Simulation summary

HSE06 predicts that orthorhombic Pt-Pd compound PtPd<sub>3</sub> (Pmm2) (remark: doubtful) has a density of electronic states g(E) within roughly 0.2 eV on either side of the Fermi level of 0.921 states/eV per atom and an average band velocity magnitude at E<sub>F</sub> of 4.763 10⁵ m/s.
AM05+SOC gives tetragonal Y-Au-In-Ga compound YAuInGa<sub>4</sub> (P4/mmm) a density of electronic states g(E) within roughly 0.2 eV on either side of the Fermi level of 0.417 states/eV per atom.